Compound & System & Theory & Remark & C 1s binding energy (referenced to the vacuum level of the adsorbate-free surface, calibrated to one measured line) [eV] \\
\hline
bare amorphous Al2O3 & C atom (bonded to H and 2 C; C-C 1.39 Å) of intact adsorbed pyridine, coverage 0.90 per nm² & r2SCAN ΔSCF on r2SCAN+rVV10 geometries & one small patch, and a learned potential made the glass; a bond of the surface opens; less sure, as electrons probably drifted into a level that the hole pulls down & 292.41 \\